Computed values

With B2GP-PLYP-D3(BJ)//ωB97X-D3(BJ), we obtain for the gas-phase dissociative electron attachment e⁻ + Si(CH2SiMe3)Cl3 → SiCl3⁻ + CH2SiMe3 (remark: not checked against measurements) a thermochemical threshold energy at 0 K of 1.19 eV.

With r²SCAN-D4//ωB97X-D3(BJ), we obtain for the electron-induced cleavage of a free Al(NCO)3 molecule into neutral Al(NCO)2, the NCO⁺ fragment ion and 2 outgoing electrons (remark: not checked against measurements) a thermochemical threshold energy at 0 K of 16.84 eV.

With r²SCAN-D4//ωB97X-D3(BJ), we obtain for the gas-phase dissociative ionization e⁻ + BMe2(AsH3) → BMe(AsH3) + CH3⁺ + 2 e⁻ (remark: not checked against measurements; a ground state's spin is unsure; the neutral has a lower form) a thermochemical threshold energy at 0 K of 13.95 eV.

Calculations on the gas-phase ion-pair formation e⁻ + PH2(tBu) → PH(tBu)⁺ (rearranged) + H⁻ + e⁻ with B2GP-PLYP-D3(BJ)//ωB97X-D3(BJ) (remark: not checked against measurements) yield a thermochemical threshold energy at 0 K of 9.50 eV.